First-principles data

LAK on r²SCAN geometries gives an O atom (bonded to 2 In, 1 Ga and 1 Zn; 3.23 Å from the defect) at interstitial H (charge -1; as a hydroxyl; nearest metals Ga at 2.4 Å, Zn at 2.6 Å, Ga at 2.6 Å, In at 2.7 Å and In at 2.9 Å) in a-InGaZnO₄ cooled at a rate of 3 × 10¹² K/s (remark: such values missed their lab check; a learned potential made the glass; metals trap two of the electrons, and in HSE06 such forms are almost never as stable as charge +1; includes a lasting rearrangement of the glass) a ¹⁷O QCC (C_Q) of 1.61 MHz.
PBEsol ΔSCF on r²SCAN+rVV10 geometries predicts that an N atom (in C2H6N; bonded to 2 C, and to 2 Mo of the surface) of the adsorbed product of the step Ti(NMe2)4 → Ti(NMe2)3* + NMe2* on bare (110)-oriented molybdenum surface (0.89 nm⁻² coverage) (remark: not checked against measurements; the product may have lower forms) has a N 1s core-electron binding energy shift (ΔCEBE) referenced to N attached to 2 C and one Ti in gaseous Ti(N(CH3)2)4 after addition of the work function of the surface without adsorbates of 0.43 eV.
rev-vdW-DF2 gives CCCCO* dissociation into CCC* and CO* on Ru(101̄1) a dTS(C–C) of the breaking bond of 1.91 Å, a TS imaginary mode frequency with a frozen slab (absolute value) of 464 cm⁻¹, a net atomic Bader charges summed over the adsorbate in the transition state of -1.16 e and a zero-point energy contribution to the forward activation barrier of -0.05 eV.
HISS predicts that the Nᵢ defect in α-quartz silica (P3₂21, #154) (net magnetization 1 μB (q = -2), 0 μB (q = -3), metastable geometry for q = -2) (remark: one charge is never the lowest (negative U); an unsure charge correction; such values missed their lab check) has a relaxation energy in charge state -2, from the equilibrium geometry of charge state -3 of 2.04 eV and a relaxation energy in charge state -3, from the equilibrium geometry of charge state -2 of 2.58 eV.
DFT (PBEsol) predicts that randomly placed Si atoms on Ta sites in tantalum nitride (P6̄m2, #187) (5.9 defects per 100 lattice sites, i.e. 12% of the Ta sublattice) has a density of states at the Fermi level of 0.14 states/(eV atom).
rev-vdW-DF2//r²SCAN+rVV10 gives the reaction O-H* + AlMe3 → O-AlMe2* + CH4 (AlMe3 = trimethylaluminium) at a full inhibitor layer of acetic acid (bound by AcOH + OH* → C2H3O2* + H2O; 5.4 per nm²), less one molecule per cell, on amorphous Al₂O₃ film surface with an areal OH density of 7.2/nm² (1.11 nm² surface unit cell) (remark: not checked against measurements; one patch of a glass that a learned potential made; the reference layer relaxed to a lower form; the slab has a lower form) a reaction energy from the separated reactants to the adsorbed products of -2.15 eV and a ΔE, separated reactants → separated products of -2.04 eV.
PBEsol at r²SCAN's lattice gives the (N_O + V_Ga) complex in monoclinic gallium oxide (charge +4, at a 4-fold site of Ga and a 4-fold site of O, C1 but nearly Cs symmetry, local vibrational mode: the highest of 3, mainly a stretch of O-N) (remark: its lab check passed, but had no case like this) a harm. freq. of 1394 cm⁻¹.
LAK on r²SCAN geometries gives an O atom (bonded to 1 In, 1 Ga and 2 Zn at 1.88 to 2.23 Å) in In-Ga-Zn oxide (amorphous, 2:1:1 metal atomic ratio) (defect-free, melt-quenched sample 5) (remark: such values missed their lab check; a learned potential made the glass; the sign means little, as η is near 1) a ¹⁷O QCC (C_Q) of 1.19 MHz.
binary-encounter-Bethe (BEB) theory on Hartree-Fock orbitals with an ωB97M-V threshold predicts that gaseous NiH(dmap) (name: (1-dimethylamino-2-propoxo)hydridonickel) (remark: not checked against measurements; its ionization threshold is unsure; Hartree-Fock's electronic state may differ from DFT's) has a kiz (Maxwellian, Te = 2 eV) of 3.7e-16 m³/s, a kiz (Maxwellian, Te = 3 eV) of 3e-15 m³/s, a kiz (Maxwellian, Te = 5 eV) of 2e-14 m³/s and a kiz (Maxwellian, Te = 10 eV) of 1.1e-13 m³/s.
LC-ωPBE-D3(BJ)/SMD//B3LYP-D4 predicts that Ga(OH)₂(H₂O)–PH₂ + H2O (aqueous Ga–P cleavage, GaP cluster model) (pure-water hydrolysis, 3 explicit water molecules added) (remark: this method missed its lab check; the change with temperature is unreliable; the metal has fewer neighbors than in many solids, so may react far more easily than its film; the metal may hold too few waters; ωB97M-V's barriers on metals are below measured ones) has a log10 of the per-bond transition state theory rate in s⁻¹ at 80 °C in pure H2O of 3.7 and a log10 of the per-bond transition state theory rate in s⁻¹ at 160 °C in pure H2O of 3.7.
r2SCAN meta-GGA gives polar orthorhombic (Pca21) Hf0.5Zr0.5O2 with La on 12.5% of the cation sites, Ce on 6.25% of the cation sites and compensating vacancies on 3.12% of the O sites (stress-free, one quasi-random Hf13Zr13La4Ce2O62 cell, single domain, axis 1 the long one and 3 along the polarization as counted from fluorite) (remark: not checked against measurements; the polar phase is strongly distorted) a piezoelectric coefficient e33 of -0.69 C m⁻², a piezoelectric coefficient e31 of -0.86 C m⁻², a piezoelectric coefficient e32 of -0.90 C m⁻², a piezoelectric coefficient e15 of 0.09 C m⁻² and a piezoelectric coefficient e24 of 0.45 C m⁻².
optB88-vdW//rev-vdW-DF2 gives the reaction CH3NH* → CH2NH* + H* on Al/Ni-terminated NiAl(110) (remark: the same calculation in rev-vdW-DF2 missed its lab check) an Ea from the adsorbed reactant of 1.11 eV.
r²SCAN+rVV10 gives cluster of 5 Sn atoms on W(110) (most stable 3D or vertical isomer) a min. d(Sn–Sn), intracluster of 2.92 Å, a shortest bond length to surface W of 2.67 Å, a sum of the Bader charges of the cluster atoms of -0.08 e, a cluster net spin magnetic moment from Hirshfeld analysis of 0.0 Bohr magnetons and an energy to detach the cluster from the support with its shape held frozen (positive if bound) of 11.60 eV.
transition-state theory on r²SCAN+rVV10 predicts that the reaction C4H9S* → C4H8 + SH* at a full inhibitor layer of butanethiol (bound by BuSH + OH* → C4H9S* + H2O; 5.6 per nm²) on OH-covered Cu₂O(100) (5.6 bridging OH per nm²), a model for native Cu oxide (1.43 nm² surface unit cell) (remark: this method missed its lab check on layers' densities and losses) has a kB T² d ln k_fwd/dT at 250 °C of 2.34 eV, a base-10 logarithm of the forward frequency factor in s⁻¹ at 250 °C of 13.1, a log10 of the first-order rate constant of the forward reaction in s⁻¹ at 250 °C of -9.5, a log kb (base 10, backward reaction, s⁻¹) at 250 °C of -3.3, an Arrhenius activation energy for product desorption into the gas phase at 250 °C of 0.36 eV and a lg(A/s⁻¹), desorption of the gaseous product, T = 250 °C of 15.8.
scalar-relativistic PBE0 gives an isolated pair of neutral N and Mn atoms (lowest electronic state found, head-on collision, by centre-of-mass energy) (remark: not checked against measurements) a closest-approach distance at 1000 eV of 0.3529 Å and a closest-approach distance at 3000 eV of 0.2189 Å.
r²SCAN+rVV10 predicts that an orthorhombic (Pca2_1) Hf₀.₅Zr₀.₅O₂(001) ferroelectric capacitor with Ta-terminated TaC(111) electrodes at zero bias (single-domain ordered-alloy slab with 8 cation planes, rock-salt-structured TaC strained to match it, abrupt contacts, P = 0 for cubic fluorite) (remark: not checked against measurements) has a mid-film out-of-plane polarization as a fraction of the bulk value of 111 %.